GeSi3O8 [Cmmm], O-site P (site 1 of 3), 1/16 substitution by DFT (PBEsol) → lattice constant a 6.021 Å, lattice constant c 5.593 Å, mean distance from the doped site to its 3 nearest neighbours 2.133 Å, change in volume per atom 8.904 %